| formula | method | remark | equilibrium interface separation d$_{eq}$ [Å] |
|---|---|---|---|
| film of copper(001) on Sr-terminated orthorhombic perovskite-type strontium hafnate (101) | r2SCAN+rVV10 | - | 2.31 |
| film of aluminum(111) on anti-anatase-type dimolybdenum nitride (100) | r2SCAN+rVV10 | - | 2.17 |
| W(110) on SrMoO3(110) (cubic perovskite structure) | r2SCAN+rVV10 | - | 1.51 |
| Nb(110) on BaO-ended BaTiO3(001) (cubic perovskite structure) | r2SCAN+rVV10 | the interface didn't stay intact | 2.30 |
| film of niobium(110) on SrO-terminated cubic perovskite-type strontium titanate (001) | r2SCAN+rVV10 | - | 2.37 |
| film of silver(111) on orthorhombic perovskite-type sodium tantalate (010) | r2SCAN+rVV10 | - | 2.51 |
| film of nickel(111) on rock salt-type calcium oxide (001) | r2SCAN+rVV10 | - | 2.45 |
| film of chromium(110) on rutile-type magnesium fluoride (110) | r2SCAN+rVV10 | - | 1.87 |
| film of ruthenium(0001) on fluorite-type cadmium fluoride (110) | r2SCAN+rVV10 | - | 2.17 |
| Co(0001) on LiCl(110) (rock salt structure) | r2SCAN+rVV10 | - | 2.37 |
| film of tantalum(110) on CoO-terminated delafossite-type PtCoO$_{2}$(01−11) | r2SCAN+rVV10 | - | 1.23 |
| film of molybdenum(110) on monazite-type lanthanum phosphate (010) | r2SCAN+rVV10 | - | 1.85 |
| film of molybdenum(110) on M′-fergusonite-type yttrium tantalate (010) | r2SCAN+rVV10 | - | 1.93 |
| film of palladium(111) on BaO-terminated cubic perovskite-type barium zirconate (001) | r2SCAN+rVV10 | - | 2.50 |
| film of ruthenium aluminide (110) on hafnium oxide (101) (tetragonal zirconia type) | r2SCAN+rVV10 | - | 1.53 |
| film of tin(100) on TiO2-terminated cubic perovskite-type barium titanate (001) | r2SCAN+rVV10 | - | 2.34 |